| formula | case | method | remark | result |
|---|---|---|---|---|
| hydrogen interstitial (H_i) in a-In-Ga-Zn-O with In:Ga:Zn = 2:1:2 | site-averaged | DD-PBE0 + transition-state theory with r2SCAN prefactors | a learned potential made the glass; not checked against measurements; in r2SCAN it would probably ionise first at some sites | log10 of the lowest-barrier hop's rate per second (charge -1, H moves among the metals, at 100 °C) 1.6; log10 of the lowest-barrier hop's rate per second (charge -1, H moves among the metals, at 250 °C) 4.9; log10 of the lowest-barrier hop's rate per second (charge -1, H moves among the metals, at 400 °C) 6.8 |
| O vacancy binding two H atoms in amorphous In-Ga-O (In:Ga = 1:1) | site-averaged | HSE06 (relaxed in HSE06) + transition-state theory with r2SCAN prefactors | a learned potential made the glass; not checked against measurements; a larger cell would probably lower r2SCAN's barrier at some sites | log10 of the lowest-barrier hop's rate per second (charge 0, from two H on metals to H2, at 100 °C) -6.0; log10 of the lowest-barrier hop's rate per second (charge 0, from two H on metals to H2, at 250 °C) -0.4; log10 of the lowest-barrier hop's rate per second (charge 0, from two H on metals to H2, at 400 °C) 2.7 |
| an O vacancy holding one H in amorphous In-Zn oxide (In:Zn = 1:2) | mean over sites | r2SCAN + transition-state theory | a learned potential made the glass; not checked against measurements; in r2SCAN it would probably ionise first at some sites | log10 of the lowest-barrier hop's rate per second (charge +1, H moves among the metals, at 100 °C) -8.0; log10 of the lowest-barrier hop's rate per second (charge +1, H moves among the metals, at 250 °C) -1.8; log10 of the lowest-barrier hop's rate per second (charge +1, H moves among the metals, at 400 °C) 1.6 |
| interstitial hydrogen in amorphous InGaZnO4 | site-averaged | DD-PBE0 + transition-state theory with r2SCAN prefactors | a learned potential made the glass; not checked against measurements | log10 of the lowest-barrier hop's rate per second (charge +1, the proton moves to another O, at 100 °C) 4.7; log10 of the lowest-barrier hop's rate per second (charge +1, the proton moves to another O, at 250 °C) 7.1; log10 of the lowest-barrier hop's rate per second (charge +1, the proton moves to another O, at 400 °C) 8.4 |
| interstitial H in amorphous Ga-Zn oxide (Ga:Zn = 1:5) | mean over sites | HSE06 + transition-state theory with r2SCAN prefactors | a learned potential made the glass; not checked against measurements; a larger cell would probably lower r2SCAN's barrier at most sites | log10 of the lowest-barrier hop's rate per second (charge -1, from H on metal to a hydroxyl, at 100 °C) 0.1; log10 of the lowest-barrier hop's rate per second (charge -1, from H on metal to a hydroxyl, at 250 °C) 3.8; log10 of the lowest-barrier hop's rate per second (charge -1, from H on metal to a hydroxyl, at 400 °C) 5.9 |
| O vacancy binding two H atoms in amorphous Ga-Zn-O (Ga:Zn = 2:1) | site-averaged | DD-PBE0 + transition-state theory with r2SCAN prefactors | a learned potential made the glass; not checked against measurements | log10 of the lowest-barrier hop's rate per second (charge 0, H moves among the metals, at 100 °C) 1.8; log10 of the lowest-barrier hop's rate per second (charge 0, H moves among the metals, at 250 °C) 5.1; log10 of the lowest-barrier hop's rate per second (charge 0, H moves among the metals, at 400 °C) 6.9 |
| V_O filled by two H in amorphous In-Ga-Zn-O, In:Ga:Zn = 1:1:4 | site-averaged | r2SCAN + transition-state theory | a learned potential made the glass; not checked against measurements | log10 of the lowest-barrier hop's rate per second (charge 0, from two H on metals to one H on metal and a hydroxyl, at 100 °C) -6.3; log10 of the lowest-barrier hop's rate per second (charge 0, from two H on metals to one H on metal and a hydroxyl, at 250 °C) -0.9; log10 of the lowest-barrier hop's rate per second (charge 0, from two H on metals to one H on metal and a hydroxyl, at 400 °C) 2.2 |
| interstitial H2 molecule in amorphous In-Ga-Zn oxide (In:Ga:Zn = 2:1:1) | mean across sites adjacent to voids | HISS + transition-state theory with r2SCAN prefactors | a learned potential made the glass; not checked against measurements | log10 of the lowest-barrier hop's rate per second (charge 0, from H2 to one H on metal and a hydroxyl, at 100 °C) 4.1; log10 of the lowest-barrier hop's rate per second (charge 0, from H2 to one H on metal and a hydroxyl, at 250 °C) 6.4; log10 of the lowest-barrier hop's rate per second (charge 0, from H2 to one H on metal and a hydroxyl, at 400 °C) 7.6 |
| O vacancy occupied by a single H atom in amorphous In-Ga-Zn-O (In:Ga:Zn = 1:4:1) | site-averaged | HSE06 (relaxed in HSE06) + transition-state theory with r2SCAN prefactors | a learned potential made the glass; not checked against measurements | log10 of the lowest-barrier hop's rate per second (charge +1, from H on metal to a hydroxyl, at 100 °C) -3.7; log10 of the lowest-barrier hop's rate per second (charge +1, from H on metal to a hydroxyl, at 250 °C) 1.1; log10 of the lowest-barrier hop's rate per second (charge +1, from H on metal to a hydroxyl, at 400 °C) 3.8 |
| hydrogen interstitial (H_i) in a-In-Ga-Zn-O with In:Ga:Zn = 1:2:1 | site-averaged | HSE06 + transition-state theory with r2SCAN prefactors | a learned potential made the glass; not checked against measurements | log10 of the lowest-barrier hop's rate per second (charge +1, the proton moves to another O, at 100 °C) 3.4; log10 of the lowest-barrier hop's rate per second (charge +1, the proton moves to another O, at 250 °C) 6.1; log10 of the lowest-barrier hop's rate per second (charge +1, the proton moves to another O, at 400 °C) 7.5 |
| O-site vacancy in 1:1 Ga:Zn amorphous oxide (cation atomic ratio) | site-averaged | HSE06 + transition-state theory with r2SCAN prefactors | a learned potential made the glass; not checked against measurements | log10 of the lowest-barrier hop's rate per second (charge +2, the vacancy moves, at 100 °C) 2.5; log10 of the lowest-barrier hop's rate per second (charge +2, the vacancy moves, at 250 °C) 5.5; log10 of the lowest-barrier hop's rate per second (charge +2, the vacancy moves, at 400 °C) 7.2 |
| an O vacancy holding two H in amorphous In-Ga-Zn oxide (In:Ga:Zn = 3:2:1) | mean over sites | r2SCAN + transition-state theory | a learned potential made the glass; not checked against measurements; in r2SCAN it would probably ionise first at some sites | log10 of the lowest-barrier hop's rate per second (charge 0, from two H on metals to one H on metal and a hydroxyl, at 100 °C) -3.1; log10 of the lowest-barrier hop's rate per second (charge 0, from two H on metals to one H on metal and a hydroxyl, at 250 °C) 1.5; log10 of the lowest-barrier hop's rate per second (charge 0, from two H on metals to one H on metal and a hydroxyl, at 400 °C) 4.1 |
| O vacancy holding one H in amorphous In-Ga oxide (In:Ga = 3:1) | site-averaged | DD-PBE0 + transition-state theory with r2SCAN prefactors | a learned potential made the glass; not checked against measurements; in r2SCAN it would probably ionise first at some sites | log10 of the lowest-barrier hop's rate per second (charge +1, H moves among the metals, at 100 °C) -8.6; log10 of the lowest-barrier hop's rate per second (charge +1, H moves among the metals, at 250 °C) -2.4; log10 of the lowest-barrier hop's rate per second (charge +1, H moves among the metals, at 400 °C) 1.0 |
| O vacancy binding two H atoms in amorphous Ga-Zn-O (Ga:Zn = 1:2) | site-averaged | HSE06 (relaxed in HSE06) + transition-state theory with r2SCAN prefactors | a learned potential made the glass; not checked against measurements | log10 of the lowest-barrier hop's rate per second (charge 0, from two H on metals to H2, at 100 °C) -6.7; log10 of the lowest-barrier hop's rate per second (charge 0, from two H on metals to H2, at 250 °C) -1.0; log10 of the lowest-barrier hop's rate per second (charge 0, from two H on metals to H2, at 400 °C) 2.1 |
| hydrogen interstitial (H_i) in a-In-Ga-Zn-O with In:Ga:Zn = 3:1:2 | site-averaged | HSE06 + transition-state theory with r2SCAN prefactors | a learned potential made the glass; not checked against measurements; only 8 of 28 sites gave a value; in r2SCAN it would probably ionise first at some sites; a larger cell would probably lower r2SCAN's barrier at most sites | log10 of the lowest-barrier hop's rate per second (charge -1, from H on metal to a hydroxyl, at 100 °C) -2.7; log10 of the lowest-barrier hop's rate per second (charge -1, from H on metal to a hydroxyl, at 250 °C) 1.8; log10 of the lowest-barrier hop's rate per second (charge -1, from H on metal to a hydroxyl, at 400 °C) 4.4 |